At the r2SCAN level, monoclinic Cu2HgS2SiTe2 (space group C2) (temperature: 600, carriers: electrons, doping: 19) shows a mobility of electrons at 600 K by AMSET along the second-best axis of 169 cm²/(V s), a share of polar phonons in the pure crystal's scattering of electrons at 600 K of 93 %, a rate at which polar phonons scatter electrons in the pure crystal at 600 K of 58.0 per ps, a mobility with 10¹⁹ electrons per cm³ at 600 K by AMSET of 105 cm²/(V s), a conductivity with 10¹⁹ electrons per cm³ at 600 K by AMSET of 168 S/cm and a ratio of the best axis's peak power factor with electrons at 600 K by AMSET to the worst axis's at that doping of 2.1. According to r2SCAN, tetragonal Ag2MgSiTe4 (space group I-4) (temperature: 600, carriers: electrons, doping: 19) has a mobility of electrons at 600 K by AMSET along the second-best axis of 68 cm²/(V s), a share of polar phonons in the pure crystal's scattering of electrons at 600 K of 88 %, a rate at which polar phonons scatter electrons in the pure crystal at 600 K of 65.8 per ps, a mobility with 10¹⁹ electrons per cm³ at 600 K by AMSET of 46 cm²/(V s), a conductivity with 10¹⁹ electrons per cm³ at 600 K by AMSET of 73 S/cm and an electrons' deformation potential of 3.6 eV. According to r2SCAN, YNiSb (space group F-43m) (temperature: 600, carriers: electrons, doping: 19) has a mobility of electrons at 600 K by AMSET along the second-best axis of 75 cm²/(V s), a share of polar phonons in the pure crystal's scattering of electrons at 600 K of 92 %, a rate at which polar phonons scatter electrons in the pure crystal at 600 K of 32.2 per ps, a mobility with 10¹⁹ electrons per cm³ at 600 K by AMSET of 62 cm²/(V s), a conductivity with 10¹⁹ electrons per cm³ at 600 K by AMSET of 120 S/cm and a peak power factor with electrons at 600 K by AMSET along the best axis of 134.2 μW/(cm K²). At the r2SCAN level, rhombohedral BeS4Zn3 (space group R3m) (temperature: 600, carriers: electrons, doping: 19) shows a mobility of electrons at 600 K by AMSET along the second-best axis of 64 cm²/(V s), a share of polar phonons in the pure crystal's scattering of electrons at 600 K of 95 %, a rate at which polar phonons scatter electrons in the pure crystal at 600 K of 98.4 per ps, a mobility with 10¹⁹ electrons per cm³ at 600 K by AMSET of 44 cm²/(V s), a conductivity with 10¹⁹ electrons per cm³ at 600 K by AMSET of 70 S/cm and a peak power factor with electrons at 600 K by AMSET along the best axis of 11.5 μW/(cm K²). According to r2SCAN, tetragonal BeMgP4Si2 (space group I-4) (temperature: 600, carriers: electrons, doping: 19) has a mobility of electrons at 600 K by AMSET along the second-best axis of 150 cm²/(V s), a share of polar phonons in the pure crystal's scattering of electrons at 600 K of 88 %, a rate at which polar phonons scatter electrons in the pure crystal at 600 K of 29.6 per ps, a mobility with 10¹⁹ electrons per cm³ at 600 K by AMSET of 71 cm²/(V s), a conductivity with 10¹⁹ electrons per cm³ at 600 K by AMSET of 114 S/cm and a peak power factor with electrons at 600 K by AMSET along the best axis of 29.8 μW/(cm K²). At the r2SCAN level, trigonal CuTe2Y (space group P3m1) (temperature: 600, carriers: electrons, doping: 19) shows a mobility of electrons at 600 K by AMSET along the second-best axis of 30 cm²/(V s), a share of polar phonons in the pure crystal's scattering of electrons at 600 K of 95 %, a rate at which polar phonons scatter electrons in the pure crystal at 600 K of 118.5 per ps, a mobility with 10¹⁹ electrons per cm³ at 600 K by AMSET of 21 cm²/(V s), a conductivity with 10¹⁹ electrons per cm³ at 600 K by AMSET of 33 S/cm and a peak power factor with electrons at 600 K by AMSET along the best axis of 60.0 μW/(cm K²).